Simulation summary

| Compound | Case | Method | Remark | Result |
|---|---|---|---|---|
| F-terminated α-Al2O3(0001) (15.3 F/nm²) | ligand transfer F* + GeCl4 → Cl* + GeFCl3, which hands Cl to a top Al atom (originally bonded to 3 O and 3 F), surface area of 1.37 nm² per cell | r2SCAN+rVV10 | - | Cl-Al distance at the transition state (a bond that the reaction forms) 2.21 Å; Ge-F distance at the transition state (a bond that the reaction forms) 1.94 Å; Ge-Cl distance at the transition state (a bond that the reaction breaks) 2.60 Å; F-Al distance at the transition state (a bond that the reaction breaks) 1.86 Å; lower bound on the transition state's imaginary frequency 94 cm-1 |
| amorphous AlF3 | ligand transfer F* + AlCl(CH3)2 → Cl* + AlF(CH3)2, which hands Cl to a top Al atom (originally bonded to 5 F), 1.39 nm² cell | r2SCAN+rVV10 | one site of one small amorphous model | Cl-Al distance at the transition state (a bond that the reaction forms) 2.20 Å; Al-F distance at the transition state (a bond that the reaction forms) 1.79 Å; Al-Cl distance at the transition state (a bond that the reaction breaks) 2.79 Å; F-Al distance at the transition state (a bond that the reaction breaks) 1.88 Å; lower bound on the transition state's imaginary frequency 117 cm-1 |